Calculated properties

Calculations on Cs2NiPdCoS4 in C2/m with r²SCAN+rVV10 (remark: doubtful) yield a hole effective mass mh* harmonically averaged over directions of 4.359 mₑ.
Calculations on Bi2O2S in Pnnm (+1% uniaxial strain along [001], other dimensions held) with PET-MAD-S 1.6 (machine-learned potential) yield a lowest ω_opt(Γ) (< 0 if imaginary) of 13.15 cm^-1.
With PBEsol, we obtain for HfW2C2 in Immm a bulk modulus B0 of 234 GPa.
Calculations on Al2NiPt in No. 8 with HSE06 yield a computed VBM–CBM gap of 0.00 eV.